gaseous ZnCl(OSiH3) (name: chloro(siloxo)zinc) was studied in binary-encounter-Bethe (BEB) theory on Hartree-Fock orbitals with an ωB97M-V threshold (remark: not checked against measurements), where its peak value of the total electron ionisation cross-section Q_ion equals 11.0 Å² and its energy of the electron-impact ionisation cross-section maximum equals 77 eV.

An S atom (bonded to 2 Ru and Al of the surface) of reacted H2S (split into S (on Al and Ru) and 2 × H (on Ru)) on bare RuAl(110) (coverage 1.00 per nm²) was studied in r2SCAN+rVV10 (remark: other products may be lower), where its length of the S-Ru bond to the substrate equals 2.29 angstrom, its length of the S-Al bond to the substrate equals 2.37 angstrom and its height z (z = 0 at the top heavy atom of the adsorbate-free surface) equals 1.8 angstrom.

Within ωB97M-V//ωB97X-D3(BJ), Co(OH)⁺ formation from gas-phase CoO(OH) (e⁻ + CoO(OH) → Co(OH)⁺ + O + 2e⁻) (remark: not checked against measurements; unsure, as CCSD(T) disagrees) is found to have an Eth (thermochemical, 0 K) of 12.15 eV.

Mg/Zr co-substituted wurtzite AlN with cation-site fractions of 8.33% Mg and 8.33% Zr ((0001) growth plane, +3% biaxial strain, one quasi-random Al40Mg4Zr4N48 simulation cell, free of domain walls) was studied in DFT (PBEsol) (remark: not checked against measurements), where its stiffness coefficient C11 equals 292 GPa, its stiffness coefficient C12 equals 107 GPa, its stiffness coefficient C13 equals 113 GPa, its stiffness coefficient C33 equals 188 GPa and its stiffness coefficient C44 equals 113 GPa.

Within r2SCAN-D4//PBE0-D3(BJ), the gas-phase reaction WF5(OtBu) → WF5 + OtBu (remark: not checked against measurements) is found to have a bond dissociation enthalpy at 298 K of 410.5 kJ/mol.

Within rev-vdW-DF2, an ordered monolayer of the carboxylic acid C13H10O2 (R-COOH → RCOO* + ½ H2, R = biphenyl-4-yl) on clean Mo(110) single-crystal surface (molecular coverage 4.77 nm⁻², 2 per periodic cell) (remark: this kind of calculation missed its lab check; such tilts were far too large) is found to have an average inclination of the tails to the substrate normal of 8.5 °.

hexagonal ruthenium metal (P63/mmc) (under [10-10] uniaxial compressive stress) was studied in DFT (r2SCAN) (remark: past the first instability in r2SCAN), where its d_min(Ru–Ru) at peak stress (neighbor pairs of the unstrained lattice) equals 2.52 angstrom and its longest Ru–Ru bond length at peak stress (bonds as defined in the unstrained crystal) equals 2.92 angstrom.

Within RPBE ΔSCF on r2SCAN+rVV10 geometries, a B atom (in B2H5; bonded to 4 H and B) of reacted B2H6 (split into B2H5 (on Co and Si) and H (on Co)) on pristine CoSi2(111) terminated by a complete Si–Co–Si triple layer (θ = 0.91 nm⁻²) (remark: its lab check passed, but had no case like this; other products may be lower) is found to have a B 1s core-level binding energy (CLBE, Fermi-level reference, aligned to one measured peak) of 189.75 eV.

gaseous SiCl3(OPh) (name: trichloro(phenoxy)silane) was studied in ωB97X-D3(BJ), where its zero-point energy EZP equals 2.789 eV.

Within LC-ωPBE-D3(BJ)/SMD//B3LYP-D4, the aqueous oxidation of the Si-C bond of Si(OH)3-CH3 (a cluster model of a low-k organosilicate) by peracetic acid (3 additional explicit waters, etchant concentration 1 mol L⁻¹, via a stepwise oxidation mechanism, not the lowest route located) (remark: this method missed its lab check; a structure keeps a stray imaginary mode) is found to have an overall free-energy barrier ΔG‡ (25 °C, largest climb from the reactants or any earlier minimum) of 190.9 kJ/mol.

The band of the La-F stretch of F bonded to three La (one mode per cell) on fluorinated hexagonal La2O3(0001), with 15.0 F per nm² (cell covering 1.2 square nanometres) was studied in rev-vdW-DF2 (remark: one of several forms of this termination), where its average length of the bonds undergoing the stretching vibration equals 2.426 angstrom.

NH2(a) + O(a) → NH(a) + OH(a) on TaSi2(10-12) (Si-terminated) was studied in optB88-vdW//rev-vdW-DF2 (remark: not checked against measurements; the surface itself rearranges), where its ΔE of reaction with adsorbates at infinite separation equals 0.51 eV.

Within r2SCAN+rVV10, the reaction O-[C4H12NSi]* + Ru(acac)3 → O-Ru(acac)2* + [C4H12NSi]acac (Ru(acac)3 = tris(acetylacetonato)ruthenium) at a full inhibitor layer of bis(dimethylamino)dimethylsilane (bound by SiMe2(NMe2)2 + H* → SiC4H12N* + C2H7N; 2.1 per nm²), less one molecule per cell, on amorphous SiO2 with 4.1 OH per nm² (1.45 nm² cell) (remark: not checked against measurements; one patch of a glass that a learned potential made; the reference layer relaxed to a lower form; the slab has a lower form) is found to have an apparent barrier (transition state vs. separated reactants) of 2.26 eV, an activation barrier relative to the adsorbed state of 3.48 eV, a ΔEr for forming the adsorbed products from the non-interacting reactants of 1.17 eV and a net reaction energy with reactants and products at infinite separation of 1.70 eV.

the reaction Ir(hfac)(CO)2* → Ir(CF3C(O)CC(CF3)O)(CO)2* + H* on Ir(111) (hfac: hexafluoroacetylacetonate) was studied in rev-vdW-DF2 (remark: this method missed its lab check), where its transition-state energy relative to the adsorbed reactant equals 1.06 eV and its transition-state energy referenced to the vapor-phase reactant equals -1.79 eV.

Within DFT (LDA), zinc blende AlN with Si on 12.5% of the cation sites and compensating vacancies on 4.17% of the cation sites (stress-free, one quasi-random Al40Si6N48 cell) (remark: not checked against measurements) is found to have a lattice parameter a of 4.319 angstrom.

1,2,4-triazole adsorbed on hydroxylated α-Al2O3(0001), with 15.3 bridging OH per nm² (intact molecule, surface coverage 0.73 nm^-2) was studied in r2SCAN+rVV10, where its shortest hydrogen bond donated by the adsorbate's N-H group, H···O distance equals 1.62 angstrom, its largest adsorption-induced change in N-H bond length equals 0.048 angstrom, its largest adsorption-induced change in C-N bond length equals -0.009 angstrom and its maximum change in N–N bond length upon adsorption equals 0.002 angstrom.